Simulation summary

With r2SCAN with HSE06 band edges, we obtain for a chlorine-for-oxygen substitution in CuNb3O8 in P21/c (4e position (0.15, 0.07, 0.45), grown under conditions most conducive to this defect) (remark: further charges may be stable) a formation energy with Fermi level at valence band top (charge +1) of 1.41 eV. With r2SCAN with HSE06 band edges, we obtain for a praseodymium antisite on the barium site in BaO7Pr2Sc2 in P42/mnm (growth conditions most conducive to defect formation) (remark: further charges may be stable) a formation energy with Fermi level at valence band top (charge +1) of -3.52 eV and a formation energy with Fermi level at valence band top (charge 0) of 1.63 eV. Calculations on a barium antisite on the calcium site in BaCaO2 in Pnma (growth conditions most conducive to defect formation) with r2SCAN with HSE06 band edges yield a formation energy with Fermi level at valence band top (charge 0) of 0.57 eV, a formation energy with Fermi level at valence band top (charge -1) of 5.17 eV and a formation energy with Fermi level at valence band top (charge -2) of 9.96 eV. Calculations on an aluminum-for-hafnium substitution in monoclinic hafnium oxide in P21/c (growth conditions most conducive to defect formation) with r2SCAN with HSE06 band edges yield a formation energy with Fermi level at valence band top (charge +1) of 1.77 eV, a formation energy with Fermi level at valence band top (charge 0) of 2.60 eV and a formation energy with Fermi level at valence band top (charge -1) of 3.77 eV. With r2SCAN with HSE06 band edges, we obtain for interstitial B in PKU-5 (Al4B6O15) (in the growth that favours it most) (remark: further charges may be stable) a formation energy with Fermi level at valence band top (charge +3) of -5.67 eV and a formation energy with Fermi level at valence band top (charge +1) of -0.16 eV. Calculations on O on N's site in Mg3BN3 in P4/mmm (site 1c at 0.5 0.5 0, in the growth that favours it most) with r2SCAN with HSE06 band edges yield a formation energy with Fermi level at valence band top (charge 0) of -0.02 eV. Calculations on a niobium-for-titanium substitution in titanium dioxide(B) (Wyckoff position 4i (0.1, 0, 0.21), at the chemical potential limit that most favours the defect) with r2SCAN with HSE06 band edges (remark: further charges may be stable) yield a formation energy with Fermi level at valence band top (charge +1) of -3.57 eV. With r2SCAN with HSE06 band edges, we obtain for a tungsten-for-tantalum substitution in Ta2O5 (tantalum pentoxide) in Cm (Wyck. 2a, frac. coords. 0.48 0 0.45, most defect-favoring growth limit) a formation energy with Fermi level at valence band top (charge +1) of -0.03 eV, a formation energy with Fermi level at valence band top (charge 0) of 3.71 eV and a formation energy with Fermi level at valence band top (charge -1) of 7.92 eV. Calculations on a niobium-for-tungsten substitution in Ba2O6SrW in R-3 (growth conditions most conducive to defect formation) with r2SCAN with HSE06 band edges (remark: further charges may be stable) yield a formation energy with Fermi level at valence band top (charge -1) of 2.18 eV. Calculations on Tm on Ca's site in CaBr2·6H2O in P321 (in the growth that favours it most) with r2SCAN+rVV10 with HSE06 band edges yield a formation energy with Fermi level at valence band top (charge -1) of 5.79 eV. With r2SCAN with HSE06 band edges, we obtain for La on Ba's site in BaSm2PtO5 in P4/mbm (in the growth that favours it most) (remark: further charges may be stable) a formation energy with Fermi level at valence band top (charge +1) of -0.27 eV and a formation energy with Fermi level at valence band top (charge -1) of 5.62 eV. Calculations on a silver antisite on the magnesium site in AgAsMgO4 in I-4 (at the chemical potentials of the host's decomposition phases) with r2SCAN with HSE06 band edges (remark: further charges may be stable) yield a formation energy with Fermi level at valence band top (charge 0) of 0.66 eV. With r2SCAN with HSE06 band edges, we obtain for an yttrium-for-barium substitution in BaLa2O4 in Fd-3m (growth conditions most conducive to defect formation) (remark: further charges may be stable) a formation energy with Fermi level at valence band top (charge +1) of -2.63 eV and a formation energy with Fermi level at valence band top (charge -1) of 7.36 eV. Calculations on a gadolinium-for-thorium substitution in ThNF (thorium nitride fluoride) in R-3m (growth conditions most conducive to defect formation) with r2SCAN with HSE06 band edges yield a formation energy with Fermi level at valence band top (charge 0) of 1.83 eV and a formation energy with Fermi level at valence band top (charge -1) of 1.88 eV. Calculations on Co on Al's site in Al4SiO8 in C2/m (site 4i at 0.24 0 0.64, in the growth that favours it most) with r2SCAN with HSE06 band edges yield a formation energy with Fermi level at valence band top (charge +1) of -0.73 eV and a formation energy with Fermi level at valence band top (charge 0) of 0.41 eV. With r2SCAN with HSE06 band edges, we obtain for a chlorine-for-oxygen substitution in HgMgO2 in R-3m (at the chemical potentials of the host's decomposition phases) (remark: further charges may be stable) a formation energy with Fermi level at valence band top (charge +1) of 0.55 eV. Calculations on interstitial H in Ba4Sb6O19 in I23 (in the growth that favours it most) with r2SCAN with HSE06 band edges yield a formation energy with Fermi level at valence band top (charge 0) of 0.36 eV. Calculations on Hf on Zn's site in wurtzite ZnO in P63mc (in the growth that favours it most) with r2SCAN with HSE06 band edges (remark: further charges may be stable) yield a formation energy with Fermi level at valence band top (charge +2) of -3.26 eV, a formation energy with Fermi level at valence band top (charge +1) of -0.86 eV and a formation energy with Fermi level at valence band top (charge 0) of 1.64 eV. Calculations on interstitial O in Rb2In2(Te4O10)(TeO3)2 in P-1 (in the growth that favours it most) with r2SCAN with HSE06 band edges (remark: further charges may be stable) yield a formation energy with Fermi level at valence band top (charge +2) of 0.36 eV. With r2SCAN+rVV10 with HSE06 band edges, we obtain for Mn on Si's site in SiSe2 in P21/c (site 4e at 0.12 0.06 0.12, in the growth that favours it most) a formation energy with Fermi level at valence band top (charge +1) of 1.11 eV and a formation energy with Fermi level at valence band top (charge 0) of 1.26 eV. Calculations on Cu on Mg's site in CuMgVO4 in Cmcm (in the growth that favours it most) with r2SCAN with HSE06 band edges yield a formation energy with Fermi level at valence band top (charge +1) of 0.23 eV and a formation energy with Fermi level at valence band top (charge 0) of 0.12 eV. Calculations on a manganese-for-indium substitution in AgIn5S8 in F-43m (16e position (0.63, 0.63, 0.63), grown under conditions most conducive to this defect) with r2SCAN with HSE06 band edges yield a formation energy with Fermi level at valence band top (charge +1) of -0.33 eV, a formation energy with Fermi level at valence band top (charge 0) of 0.41 eV and a formation energy with Fermi level at valence band top (charge -1) of 1.54 eV. Calculations on interstitial N in chalcopyrite ZnSnN2 in I-42d (in equilibrium with the phases into which the crystal would decompose) with r2SCAN with HSE06 band edges (remark: further charges may be stable) yield a formation energy with Fermi level at valence band top (charge +3) of 1.51 eV. With r2SCAN with HSE06 band edges, we obtain for F on O's site in baddeleyite-type NbON in P21/c (in equilibrium with the phases into which the crystal would decompose) (remark: further charges may be stable) a formation energy with Fermi level at valence band top (charge +1) of -1.96 eV and a formation energy with Fermi level at valence band top (charge 0) of 0.79 eV. Calculations on a chromium-for-titanium substitution in O8Pb2Ti3 in C2/m (lattice site 4h, frac. coords 0 0.26 0.5, in the growth limit where the defect forms most readily) with r2SCAN+rVV10 with HSE06 band edges yield a formation energy with Fermi level at valence band top (charge +2) of -0.15 eV, a formation energy with Fermi level at valence band top (charge +1) of -0.03 eV and a formation energy with Fermi level at valence band top (charge 0) of 0.42 eV. With r2SCAN with HSE06 band edges, we obtain for a sulfur-for-nitrogen substitution in Ba2C6MgN6O6 in R-3 (at the chemical potentials of the host's decomposition phases) (remark: further charges may be stable) a formation energy with Fermi level at valence band top (charge +1) of 0.11 eV. With r2SCAN with HSE06 band edges, we obtain for an antimony-for-germanium substitution in CaGe4O9 in C2 (Wyck. 2a, frac. coords. 0 0.69 0, most defect-favoring growth limit) a formation energy with Fermi level at valence band top (charge +1) of -3.05 eV and a formation energy with Fermi level at valence band top (charge -1) of 6.07 eV. With r2SCAN with HSE06 band edges, we obtain for a calcium-for-lanthanum substitution in La(CO3)F (lanthanum fluorocarbonate) in P-62m (growth conditions most conducive to defect formation) (remark: further charges may be stable; The perfect crystal gains by a distortion that a defect or a carrier set off in another calculation, so it is probably unstable at 0 K, and these numbers are for the undistorted form) a formation energy with Fermi level at valence band top (charge 0) of 1.06 eV. With r2SCAN with HSE06 band edges, we obtain for Zr on Ti's site in ZrTiO4 in P2/c (in the growth that favours it most) a formation energy with Fermi level at valence band top (charge 0) of 0.68 eV. Calculations on a sodium antisite on the barium site in Ba3NaO6Ta in R-3c (growth conditions most conducive to defect formation) with r2SCAN with HSE06 band edges yield a formation energy with Fermi level at valence band top (charge 0) of 1.49 eV. Calculations on a titanium-for-vanadium substitution in V2O5 (vanadium pentoxide) in Cc (Wyck. 4a, frac. coords. 0.2 0.27 0.71, most defect-favoring growth limit) with r2SCAN with HSE06 band edges yield a formation energy with Fermi level at valence band top (charge +2) of -0.37 eV. With r2SCAN with HSE06 band edges, we obtain for a tungsten antisite on the lanthanum site in β-La2O6W in P212121 (Wyck. 4a, frac. coords. 0.07 0.08 0.92, most defect-favoring growth limit) (remark: further charges may be stable) a formation energy with Fermi level at valence band top (charge -3) of 14.60 eV.